| Crystal | Space group | Method | Volume per atom [Å³/atom] |
|---|---|---|---|
| CdSnAsP | I2$_{1}$2$_{1}$2$_{1}$, orthorhombic | r²SCAN+rVV10 | 26.5 |
| PbTi2O6 | Pbcn | hybrid DFT (HSE06) | 11.1 |
| Ca$_{5}$MgO$_{6}$ | C2/m, monoclinic | r²SCAN+rVV10 | 12.9 |
| Ti$_{3}$Tc$_{2}$Cd | P4/mmm, tetragonal | DFT (r2SCAN) | 16.1 |